{"formula": "adsorbate-free Mo(110)", "case": "surface Mo atom (bonded to 10 Mo, and to Br of the adsorbate; level with the adsorbate-free surface's top heavy atom; one of 4 alike) beside reacted TiBr4 (split into Br2Ti (on Mo) and 2 × Br (on Mo)), surface concentration Γ = 0.89 nm⁻²", "xc": "r²SCAN+rVV10", "remark": "other products may be lower", "Mo-Mo bond length (min) [angstrom]": 2.66, "longest Mo–Mo bond length [angstrom]": 3.16, "length of the Mo-Br bond to the adsorbed species [angstrom]": 2.69}